Q: What does MACE-MPA-0 (machine-learned potential) give for Zn3O4 (space group Fd-3m) (+2.4% biaxial strain in the (111) plane)?
A: The volume is 11 Å³ per atom.

Q: What does TPSS give for ScPb3B3 (space group R3m)?
A: The density of states within about 0.2 eV of the Fermi level is 0.604 states/eV per atom.